Calculated properties

F-covered AlN(0001) (3 F per 4 topmost Al), surface Al atom (bonded to 3 N, and to F of the adsorbate; 4.4 Å below the adsorbate-free surface's top heavy atom) beside reacted CF2 (split into C (on Al and N) and 2 × F (on Al)), adsorbed at an areal density of 1.00/nm² | r²SCAN ΔSCF on r²SCAN+rVV10 geometries (remark: its lab check passed, but had no case like this; the slab has an unscreened polarization field; other products may be lower) | final-state (screening) part of the Al 2p3/2 shift (relative to the substrate's own line) 0.19 eV